Calculated properties

When an O atom (bonded to 1 In and 2 Ga at 1.88 to 2.04 Å) in underdense amorphous InGaZnO₄ of density 5.53 g/cm³ (defect-free, quenched sample 6) is calculated with r²SCAN with semicore states (remark: such values missed their lab check; a learned potential made the glass), the ¹⁷O QCC (C_Q) is 6.25 MHz.